Computed values

- rhombohedral yttrium oxyfluoride, As incorporated on the Y sublattice: r2SCAN Bader charge on As for defect charge state q = +2 2.78 e, Bader charge on As for defect charge state q = 0 1.80 e, Bader charge on As for defect charge state q = -2 0.62 e
- FeSi-type ruthenium monosilicide, As incorporated on the Si sublattice: r2SCAN Bader charge on As for defect charge state q = +1 -0.01 e
- alpha-gallium oxide in R-3c, As in an interstitial position: r2SCAN (remark: the guest may have taken a host atom's site) Bader charge on As for defect charge state q = +5 2.86 e
- rhombohedral ordered PbZr0.5Ti0.5O3 in R3m, As incorporated on the Ti sublattice: r2SCAN Bader charge on As for defect charge state q = +1 2.86 e, Bader charge on As for defect charge state q = -1 1.85 e
- orthorhombic Si2CN4 (silicon carbodiimide nitride) in Aea2, As incorporated on the C sublattice: r2SCAN Bader charge on As for defect charge state q = -1 1.33 e
- 1T-hafnium disulfide in P-3m1, As in an interstitial position: r²SCAN+rVV10 (remark: the guest may have taken a host atom's site) Bader charge on As for defect charge state q = +3 0.88 e
- magnesium aluminate spinel in Fd-3m, As in an interstitial position: r2SCAN Bader charge on As for defect charge state q = +5 2.91 e, Bader charge on As for defect charge state q = +3 1.75 e, Bader charge on As for defect charge state q = +2 1.10 e, Bader charge on As for defect charge state q = +1 0.50 e, Bader charge on As for defect charge state q = 0 -0.17 e, Bader charge on As for defect charge state q = -1 -0.84 e
- 2H-molybdenum disulfide, As incorporated on the Mo sublattice: r²SCAN+rVV10 Bader charge on As for defect charge state q = 0 0.95 e, Bader charge on As for defect charge state q = -1 0.89 e, Bader charge on As for defect charge state q = -2 0.92 e
- ferroelectric lithium niobate, As incorporated on the Nb sublattice: r2SCAN Bader charge on As for defect charge state q = +4 2.85 e, Bader charge on As for defect charge state q = 0 2.86 e, Bader charge on As for defect charge state q = -2 1.89 e
- zinc-blende InP in F-43m, As on P's site: r²SCAN+rVV10 Bader charge on As for defect charge state q = 0 -0.86 e